Within WC, cubic BaTiO3 [Pm-3m] (+3.6% shear strain between [001] and [110]) (remark: doubtful) is found to have a reciprocal of the direction-averaged inverse hole effective mass of 1.124 m_0.